First-principles data

| compound | symmetry | system | method | remark | isotropic ²⁹Si hyperfine coupling a [MHz] | axial ²⁹Si hyperfine coupling b (A∥ = a + 2b) [MHz] |
|---|---|---|---|---|---|---|
| diamond cubic elemental silicon | Fd-3m | As interstitial, charge 0, spin 1/2, about Cs symmetry, nucleus: Si with 4 Si at 2.36 to 2.39 Å, 3.04 Å from the atom with the most spin, mean of 2 alike | DD-PBE0 on HSE06 geometries | the isotropic part lacks core polarization | -64.1 | -1.32 |
| beta-Si3N4 | P63/m | Ge on N's site, charge +2, spin 1/2, on the N site with 3 Si at a mean 1.73 Å, about C1 symmetry, nucleus: Si with 3 N at 1.69 to 1.72 Å and 1 Ge at 2.23 Å, 2.23 Å from the atom with the most spin | r2SCAN on HSE06 geometries | this charge is never the stable one; the isotropic part lacks core polarization | -16.1 | -3.84 |
| 4H-carborundum | - | substitutional Cu impurity at the Si site, 4H polytype, charge -1, spin 1, on the hexagonal site of Si, about C3v symmetry, nucleus: Si with 4 C at 1.82 to 1.90 Å, 3.04 Å from the atom with the most spin, mean of 3 alike | DD-PBE0 on HSE06 geometries | not fully relaxed; the isotropic part lacks core polarization | -4.66 | -0.83 |
| quartz (silicon(IV) oxide) | P3221 | substitutional C impurity at the O site neighboring a substitutional N impurity at the O site, charge 0, spin 1/2, about C1 symmetry, nucleus: Si with 3 O at 1.61 to 1.63 Å and 1 N at 1.76 Å, 2.94 Å from the atom with the most spin | r2SCAN on HSE06 geometries | the isotropic part lacks core polarization | -9.03 | -2.39 |